DFT results

According to HSE06 hybrid DFT, an O vacancy with added H near the interface of amorphous SiO2 on amorphous InGaZnO4 (3.1 Å into the amorphous InGaZnO4 from interface 2) (remark: one site in one model; a metastable level; the glass itself may hold the carrier; the passivant doesn't stay bonded at the defect; its depth differs with its charge; this method missed its lab check) has a transition level above valence band of amorphous InGaZnO4 (+2/+1) of 1.93 eV. According to HISS, N_O near the a-Al2O3/a-InGaZnO4 interface (within non-crystalline InGaZnO4, 0.6 Å from interface no. 2) (remark: one site in one model; includes a wider rearrangement of the stack; an unsure charge correction; its depth differs with its charge; the same calculation in HSE06 missed its lab check) has a transition level above valence band of amorphous InGaZnO4 (+5/+1) of 2.15 eV.